formula	space group	system	functional	result
Li5Ag5Sc6In4O20	No. 12	cadmium substitutional on indium	the study of a defect (r2SCAN, against HSE06's band edges)	defect formation energy for a midgap Fermi level, minimized over the allowed atomic chemical potentials -0.02 eV
GaAl(BO3)2	No. 148	fluorine substitutional on oxygen	the study of a defect (r2SCAN, against HSE06's band edges)	defect formation energy for a midgap Fermi level, minimized over the allowed atomic chemical potentials 1.58 eV
AlVO4	No. 152	hydrogen at an interstitial site	the study of a defect (r2SCAN, against HSE06's band edges)	defect formation energy for a midgap Fermi level, minimized over the allowed atomic chemical potentials 0.57 eV
Be4AlC2N	No. 156	hydrogen at an interstitial site	the study of a defect (r2SCAN+rVV10, against HSE06's band edges)	defect formation energy for a midgap Fermi level, minimized over the allowed atomic chemical potentials 2.02 eV
InGa2AlAs4	No. 121	hydrogen at an interstitial site	the study of a defect (r2SCAN+rVV10, against HSE06's band edges)	defect formation energy for a midgap Fermi level, minimized over the allowed atomic chemical potentials 1.98 eV
Pb2ScNbO6	No. 146	potassium substitutional on lead	the study of a defect (r2SCAN, against HSE06's band edges)	defect formation energy for a midgap Fermi level, minimized over the allowed atomic chemical potentials -0.27 eV
BaBeO2	No. 167	gold at an interstitial site	the study of a defect (r2SCAN, against HSE06's band edges)	defect formation energy for a midgap Fermi level, minimized over the allowed atomic chemical potentials 2.42 eV; E_f(Au_i) at EF = E_VBM + Eg/2 with μ_Au at its elemental value 2.42 eV
CaGe2O5	P-1	interstitial Cl	the study of a defect (r2SCAN, against HSE06's band edges)	defect formation energy for a midgap Fermi level, minimized over the allowed atomic chemical potentials 4.58 eV; E_f(Cl_i) at EF = E_VBM + Eg/2 with μ_Cl at its elemental value 3.38 eV
Tm3Al5O12 garnet	-	hydrogen at an interstitial site	the study of a defect (r2SCAN, against HSE06's band edges)	defect formation energy for a midgap Fermi level, minimized over the allowed atomic chemical potentials 1.35 eV
SrCaPI	No. 160	silicon substitutional on phosphorus	the study of a defect (r2SCAN, against HSE06's band edges)	defect formation energy for a midgap Fermi level, minimized over the allowed atomic chemical potentials 1.14 eV
BaAu2O4	No. 88	hydrogen at an interstitial site	the study of a defect (r2SCAN, against HSE06's band edges)	defect formation energy for a midgap Fermi level, minimized over the allowed atomic chemical potentials 1.47 eV
AgGaTeS	No. 9	hydrogen at an interstitial site	the study of a defect (r2SCAN+rVV10, against HSE06's band edges)	defect formation energy for a midgap Fermi level, minimized over the allowed atomic chemical potentials 1.61 eV
BaO	P63/mmc	Cs on Ba's site	the study of a defect (r2SCAN, against HSE06's band edges, with one trapped carrier's self-interaction removed)	defect formation energy for a midgap Fermi level, minimized over the allowed atomic chemical potentials -0.33 eV
Al14P8Te9	P21	V on Al's site	the study of a defect (r2SCAN, against HSE06's band edges)	defect formation energy for a midgap Fermi level, minimized over the allowed atomic chemical potentials 1.25 eV
YCu2ScTeSe3	No. 6	hydrogen at an interstitial site	the study of a defect (r2SCAN, against HSE06's band edges)	defect formation energy for a midgap Fermi level, minimized over the allowed atomic chemical potentials 1.71 eV
B2AsP	No. 160	hydrogen at an interstitial site	the study of a defect (r2SCAN+rVV10, against HSE06's band edges)	defect formation energy for a midgap Fermi level, minimized over the allowed atomic chemical potentials 2.95 eV